Simulation summary

Q: What does HISS give for the (010) surface of AuGaS2 [Cc] (16.8 Å film)?
A: The electron affinity χ is 3.88 eV.